Calculated properties

DFT-LDA gives CoS2 [Pa-3] an isotropic shear modulus of 104 GPa, an isotropic Young's modulus of 258 GPa, an isotropic Poisson's ratio of 0.240, an elastic constant C11 of 352 GPa, an elastic constant C12 of 71.7 GPa and an elastic constant C13 of 71.7 GPa.